Calculated properties

| formula | symmetry | theory | result | measured |
|---|---|---|---|---|
| NiYGe₃ | Cmmm, orthorhombic | revPBE | volume per atom 19 A^3/atom | - |
| cubic ZrBaO₃ | - | vdW-DF2 | lattice parameter a 4.291 Å | a = 4.193 Å (cubic perovskite) |